{"compound": "low-density a-InGaZnO₄ model with ρ = 4.75 g·cm⁻³", "system": "O atom (of a hydroxyl; neighbours In at 2.08 Å (which has 4 O), In at 2.18 Å (6 O); H at 0.977 Å; 0.98 Å from the defect) at interstitial H (charge -1; as a hydroxyl; nearest metals In at 2.6 Å, Zn at 2.7 Å, In at 2.7 Å, Ga at 3.0 Å and Ga at 3.1 Å)", "method": "r2SCAN", "remark": "such values missed their lab check; a learned potential made the glass; metals trap two of the electrons, and in HSE06 such forms are almost never as stable as charge +1; the sign means little, as η is near 1", "C_Q(¹⁷O) [MHz]": -5.98, "quadrupolar asymmetry parameter ηQ": 0.96}
{"compound": "gas-phase dissociation RuCp(allyl)(CO) → RuCp(allyl) + CO", "method": "r2SCAN-D4//ωB97X-D3(BJ)", "remark": "not checked against measurements", "bond strength (BDE, 0 K) [eV]": 2.39}
{"compound": "CC(C)O on Mo(321)", "method": "rev-vdW-DF2", "adsorbate net charge from Bader charge analysis [e]": -2.41, "ΔΦ (after minus before adsorption) at one adsorbate per 1.11 nm² [eV]": 0.21, "highest harmonic vibrational frequency of the adsorbate [cm^-1]": 1130}
{"compound": "Si0.5Ge0.5(100)-(2×1), with one H on each dimer atom", "system": "etch step (*Ge)SiF3 + HF(g) → *GeH + SiF4(g) (HF breaking the last Si-Ge back bond; once the site has reacted with 2 HF), at a site where one Si atom starts bonded to F at 1.58, F at 1.59, F at 1.59, Ge at 2.37 Å, 1.22 nm² cell", "method": "HSE06-D3(BJ)//r2SCAN+rVV10", "remark": "r2SCAN+rVV10 missed its lab check on barriers; one random arrangement of the alloy", "energy barrier from the adsorbed state [eV]": 1.60, "TS energy relative to separated reactants [eV]": 1.37, "reverse activation energy from the adsorbed products [eV]": 2.80}
{"compound": "iridium", "space_group": "Fm-3m", "system": "jump of one solute Co atom into a neighboring Ir vacancy, jump vector (0, 0.5, 0.5) in fractional coordinates, jump length 2.72 Å", "method": "PBEsol", "remark": "not checked against measurements; the saddle point is unconfirmed", "energy barrier Eb [eV]": 1.62}
{"compound": "copper", "space_group": "Fm-3m", "system": "Ru-N pair (Ru on Cu's site and interstitial N), 108-atom host supercell", "method": "r2SCAN", "distance between the ruthenium and nitrogen atoms in the most energetically favorable arrangement found [Å]": 1.86}
{"compound": "monoclinic zirconia", "system": "Cu on the Zr site (Cu_{Zr})", "method": "HSE06", "remark": "this method missed its lab check on levels", "ZPL (e⁻ capture at q = -1) [eV]": 3.87, "Franck-Condon shift dFC for capture of an electron by a center of charge -1 [eV]": 1.19, "average phonon energy ⟨ħω⟩ for electron trapping at a defect of charge -1 [meV]": 76, "lower bound on the electron–phonon coupling strength (Huang–Rhys S) for electron capture at defect charge -1": 15.7, "classical nonradiative multiphonon (NMP) barrier for electron capture in charge state -1 [eV]": 1.52, "emission peak energy for radiative electron capture in charge state -1 [eV]": 2.69}
{"compound": "2H-MoSe₂ (space group P63/mmc) with Re replacing 3.12% of the Mo atoms (5.0×10²⁰ cm⁻³)", "system": "neutral dopants periodically arranged in the layered bulk, cell fixed to the undoped r2SCAN+rVV10 one, spin-orbit interaction omitted", "method": "LAK on r2SCAN+rVV10 geometries", "remark": "not checked against measurements", "M_tot per dopant [μB]": 0.74, "spin magnetic moment at the Re site [μB]": 0.37, "magnetic moment on the neighbours of Re [μB]": 0.01}
{"compound": "(0001) face of low quartz (SiO₂), initially adsorbate-free and closed by Si–O–Si linkages, with HF adsorbed to an areal density of 1.4 nm⁻²", "system": "reaction HF(g) → HF(surface, split or whole), surface area of 1.44 nm² per cell", "method": "r2SCAN+rVV10", "remark": "not checked against measurements; a rebuilt layer, which a real surface needn't reach", "coverage-averaged reaction energy, 0 → this coverage [eV]": -1.39, "average ΔE of reaction over the coverage range from 0.7 per nm² to the present coverage [eV]": -1.37}
{"compound": "reaction of surface-bound MoO₂(NH)Br₂ with one hydrogen adatom that leaves MoO₂(NH)Br and HBr adsorbed on the Mo/N-terminated (001) face of beta-phase Mo₂N", "method": "optB88-vdW//rev-vdW-DF2", "remark": "this method puts whole depositions too far uphill; the program warned about an electronic state", "surface reaction energy ΔE, each adsorbate in its own cell [eV]": 0.82}
{"compound": "C substituting for Si at the coincidence interface of tetragonal MoSi2(110) with Si-terminated 3C-SiC(111)", "system": "most stable site, one solute atom per 0.71 nm², matched at 4:9 surface cells, rotated by 0.1°, SiC strained by -2% and -2.3%", "method": "r2SCAN", "remark": "an idealized interface, with no sites tried inside the SiC; a lower, rearranged form isn't counted", "distance from the C solute to the nearest Si atom [Å]": 1.82, "distance from the C solute to the nearest Mo atom [Å]": 2.16, "Q_Bader(C solute) [e]": -2.11, "m_Hirshfeld of the C solute [μB]": 0.00, "Voronoi cell volume of the C solute [Å^3]": 13.4}
{"compound": "wet-etch reaction in which HF in water breaks the Si-Si bond of silicon modeled as a Si(SiH₃)F₂-SiH₃ cluster", "system": "2 additional explicit water molecules, 1 M etchant, associative mechanism", "method": "r2SCAN-D4/SMD//B3LYP-D4", "remark": "this method missed its lab check", "complexation free energy at 25 °C (reactant complex minus separated reactants) [kJ mol⁻¹]": 21.6, "Gibbs free energy difference ΔG at 25 °C of transition state 1 (Si-F formation accompanied by H transfer) with respect to the sum of the isolated reactants [kJ mol⁻¹]": 24.9, "ΔGIM relative to the sum of the isolated reactants (adduct intermediate, T = 25 °C) [kJ mol⁻¹]": 22.7, "Gibbs free energy of TS2 (Si–Si cleavage and H transfer) relative to the separated reactants at 25 °C [kJ mol⁻¹]": 79.6, "G(product complex) − G(separated reactants) at 25 °C [kJ mol⁻¹]": -93.0}
{"compound": "V_Ga near the a-Al₂O₃/a-InGaZnO₄ interface", "system": "at a depth of 0.4 Å in amorphous InGaZnO₄ from interface 1", "method": "HISS", "remark": "one site in one model; a metastable level in HSE06; the glass itself may hold the carrier; includes a wider rearrangement of the stack; the same calculation in HSE06 missed its lab check", "(+1/0) charge transition level above the a-InGaZnO₄ VBM [eV]": 2.86, "(-1/-2) charge transition level above the a-InGaZnO₄ VBM [eV]": 3.14}
{"compound": "Ni₃Ca₂Ge₂", "space_group": "Pmma", "system": "structure optimized with r2SCAN, axes chosen so that a > c > b", "method": "r2SCAN+SOC + Boltzmann transport with a constant relaxation time", "remark": "the same calculation in r2SCAN missed its lab check on Hall coefficients for a constant mean free path; so anisotropic that a polycrystal's value can lie far from the mean", "ordinary RH (B ∥ a, B → 0, 295 K) [×10⁻¹⁰ m³/C]": -0.936, "ordinary low-field Hall coefficient RH for B ∥ b at 295 K (negative for electrons) [×10⁻¹⁰ m³/C]": 3.12, "weak-field ordinary Hall constant at 295 K for a c-axis field (positive if hole-like) [×10⁻¹⁰ m³/C]": 4.04, "direction-averaged ordinary low-field Hall coefficient RH at 295 K (negative for electrons) [×10⁻¹⁰ m³/C]": 2.08}
{"compound": "Nb₄N₃", "space_group": "I4/mmm", "system": "Co on the Nb site (Co_{Nb}), lowest-energy inequivalent site, rich limits bounded by the elemental phases or spontaneous vacancy formation, competing compounds not considered", "method": "r2SCAN", "remark": "not checked against measurements", "E_sol(Co), Nb-rich, μ_Co = E_bulk(Co) [eV]": 2.03, "E_sol(Co), N-rich, μ_Co = E_bulk(Co) [eV]": 0.40}
{"compound": "hydroxylated m-HfO₂(-111) slab with 2.3 singly coordinated and 2.3 bridge-bonded OH groups per nm² of surface", "system": "Hf atom (in C12H27HfO3; bonded to 3 O, and to 2 O of the surface) of the adsorbed product of the step O-H* + Hf(OtBu)4 → O-Hf(OtBu)3* + tBuOH, 0.76 nm⁻² coverage", "method": "r2SCAN ΔSCF on r2SCAN+rVV10 geometries", "remark": "its lab check passed, but had no case like this; the product may have lower forms; less sure for a transition metal in a compound", "Hf 4f7/2 relative binding energy (substrate line set to zero) [eV]": 0.04, "initial-state contribution to the Hf 4f7/2 core-level shift relative to the substrate peak [eV]": -0.18, "Hf 4f7/2 final-state shift vs. the substrate line [eV]": 0.22}